Simulation summary

BeZn5SSe5 (Pm), at 1 GPa / MGGAC / calculated Eg (direct): 2.997 eV